Simulation summary

According to r2SCAN meta-GGA, CsAsS2 in C2/c has a volume of 35.2 Å³/atom.
According to PBEsol+DMFT at 600 K, Mn2O3 in R-3 (double counting: following, kelvin: 600) has a magnetic ions' share of the states at the poorer edge of that gap of 51 %.
At the G₀W₀@r²SCAN level, CdS2O7 in P21/c (start: r²SCAN) shows a least direct gap by G0W0 from r2SCAN of 7.92 eV and an excess of the least direct gap over the band gap by G0W0 from r2SCAN of 0.00 eV.
At the DFT (PBE) level, MnAlSi in P4/nmm shows a density of 4.34 g/cm³, an energy above competing phases of 88 meV/atom, a cohesive energy of 4.27 eV/atom and a states at Fermi level of 0.50 per eV per atom.
At the r2SCAN meta-GGA level, Co5Ti4Si4 in P-43m shows a largest atomic moment of 1.19 μB, a magnetisation of 0.17 T, a size of the spin polarisation at Fermi level of 24 % and a lead of parallel spins over the best other order of 97 meV per magnetic atom.
According to r²SCAN+rVV10, CdPbF6 in R-3 has a volume of 14.8 Å³/atom.
At the r²SCAN+U level, SnCoLi2O4 in P2/c shows a density of 5.35 g/cm³ and an energy above competing phases of 5 meV/atom.
According to r2SCAN meta-GGA, Mg2CdSb2 in P3m1 has a density of 5.08 g/cm³ and a cohesive energy of 2.27 eV/atom.
According to r²SCAN+rVV10, PbCaF6 in P42/m has a calculated band gap of 3.38 eV.
At the r2SCAN meta-GGA level, Co2SnS4 in I-42m shows a largest altermagnetic splitting of 0.13 eV and a lead of the best altermagnetic order over the best other of 14.7 meV per magnetic atom.
At the DFT (PBE) level, Fe4LuGe2 in Pnnm shows a net magnetic moment of 0.00 μB/atom.
According to r²SCAN+rVV10, BaMnO2 in I-42d has a largest atomic moment of 3.82 μB, a magnetisation of 0.00 T and a lead of parallel spins over the best other order of -109 meV per magnetic atom.
According to HSE06 hybrid DFT, NaAgC2N2 in C2/c has a calculated least direct gap of 3.89 eV.
At the r2SCAN meta-GGA level, TlLa3As in Cmcm shows a largest atomic moment of 0.13 μB, a magnetisation of 0.08 T and a size of the spin polarisation at Fermi level of 38 %.
At the HSE06 hybrid DFT level, BiAgTe2 in P63mc shows a calculated band gap of 0.94 eV. Measurements on BiAgTe2 (rocksalt (B1), Fm-3m) find a band gap of 0.3 eV.
At the HSE06 hybrid DFT level, GeSeS in Pm shows a calculated least direct gap of 1.30 eV.